First-principles data

SCAN+rVV10 gives MoV₂S₆ [R3̄] a mean atomic volume of 17.4 Å³ per atom.